* amorphous InGaZnO₄ with a low mass density of 5.53 g cm⁻³, O atom (bonded to 1 In, 1 Ga and 2 Zn at 2.00 to 2.15 Å), defect-free, quenched sample 5: r2SCAN meta-GGA (remark: such values missed their lab check; a learned potential made the glass) ¹⁷O quadrupole coupling constant (C_Q) 2.57 MHz, electric-field-gradient (EFG) asymmetry η 0.29
* In-Ga-Zn oxide (amorphous, 1:3:2 metal atomic ratio), O atom (bonded to 2 Ga and 1 Zn; 3.42 Å from the defect) at interstitial H (charge -1; as a hydroxyl; nearest metals Zn at 2.4 Å, In at 2.7 Å, Ga at 2.7 Å, Zn at 2.7 Å and In at 2.8 Å): r2SCAN meta-GGA (remark: such values missed their lab check; a learned potential made the glass; metals trap two of the electrons, and in HSE06 such forms are almost never as stable as charge +1; includes a lasting rearrangement of the glass) ¹⁷O quadrupole coupling constant (C_Q) -5.42 MHz, electric-field-gradient (EFG) asymmetry η 0.45